Computed values

amorphous SiBCN with 8 at.% H (Si28B24N54C8H10 model), reaction Si-N + H2 → Si-H + H-N of one molecule with one Si-N bond, reaction at one typical 1.75 Å bond, where the attacked Si has 4 N ligands and the departing N binds 1 B and 2 Si at 109° and 129° to that bond
functional: r2SCAN+rVV10
remark: not checked against measurements; the glass is a bond-switching model; this glass's gap and easiest reactions may be those of defects
initial-state energy (molecule next to the bond) referenced to the free gas and the bare glass: 0.34 eV

phosphorus-doped oxide (PSG) with 1 P per 8 Si (Si32P4O74 cell), reaction Si-O + H2O → Si-OH + H-O of one molecule with one Si-O bond, one scissile bond of 1.63 Å selected for a low-lying transition state, with 4 O around the target Si and 2 Si around the leaving O, whose other bond is at 126° to it
functional: PBE0-D3(BJ) on r2SCAN+rVV10 geometries
remark: not checked against measurements; the glass is a bond-switching model
initial-state energy (molecule next to the bond) referenced to the free gas and the bare glass: -0.34 eV

amorphous silicon oxycarbide with 9% C and no H (modelled as Si42C10O64), reaction Si-C + HF → Si-F + H-C of one molecule with one Si-C bond, at one 1.89 Å bond picked as typical, with the attacked Si bonded to 3 O and 1 C, and the leaving C to 4 Si at angles of 107°, 114° and 117° to the bond
functional: r2SCAN on r2SCAN+rVV10 geometries
remark: not checked against measurements; the glass is a bond-switching model
initial-state energy (molecule next to the bond) referenced to the free gas and the bare glass: -0.26 eV

organosilica glass (SiCOH) with Si:CH3 = 3:2 (model composition Si27C18O45H54), reaction Si-O + NH3 → Si-NH2 + H-O of one molecule with one Si-O bond, r(Si–O) = 1.63 Å, θ(Si–O–Si) = 138°, one bond selected for low E_product, attacked Si CN = 3 (O) + 1 (C), leaving O CN = 2 (Si)
functional: r2SCAN+rVV10
remark: not checked against measurements; the glass is a bond-switching model
initial-state energy (molecule next to the bond) referenced to the free gas and the bare glass: 0.32 eV

Ta3N5 with an amorphous structure, reaction Ta-N + H2O → Ta-OH + H-N of one molecule with one Ta-N bond, for one 2.06 Å Ta–N bond chosen for its low-energy transition state, attacked Ta coordinated by 6 N, leaving N by 3 Ta, Ta–N–Ta angles 103° and 119° to that bond
functional: rev-vdW-DF2 on r2SCAN+rVV10 geometries
remark: not checked against measurements; a learned potential made the glass; other bonds change too; the search is unsure in glasses with a metal
initial-state energy (molecule next to the bond) referenced to the free gas and the bare glass: -0.56 eV

amorphous SiO_x (x = 1.5) in a supercell of composition Si44O66, reaction Si-O + HF → Si-F + H-O of one molecule with one Si-O bond, one typical site, bond length 1.63 Å, attacked Si bound to 3 O and 1 Si, leaving O bound to 2 Si with a bond angle of 146°
functional: r2SCAN on r2SCAN+rVV10 geometries
remark: not checked against measurements; the glass is a bond-switching model
initial-state energy (molecule next to the bond) referenced to the free gas and the bare glass: -0.28 eV

amorphous silicon nitride with 20 at.% incorporated H (SiN:H, simulated as Si44N62H26), reaction Si-H + HF → Si-F + H2 of one molecule with one Si-H bond, at one typical bond of length 1.47 Å, where the Si under attack is bound to H at 1.47 Å and three N at 1.72, 1.75 and 1.85 Å, and the departing H to 1 Si
functional: r2SCAN+rVV10
remark: not checked against measurements; the glass is a bond-switching model; other bonds change too
initial-state energy (molecule next to the bond) referenced to the free gas and the bare glass: -0.18 eV

FSG (SiOF) with 7 at.% F (modeled as Si36F8O68), reaction Si-O + NH3 → Si-NH2 + H-O of one molecule with one Si-O bond, site selected as typical, Si–O distance 1.62 Å, first shell of 4 O for the attacked Si and 2 Si for the leaving O, Si–O–Si = 142°
functional: PBE0-D3(BJ) on r2SCAN+rVV10 geometries
remark: not checked against measurements; the glass is a bond-switching model; other bonds change too
initial-state energy (molecule next to the bond) referenced to the free gas and the bare glass: -0.26 eV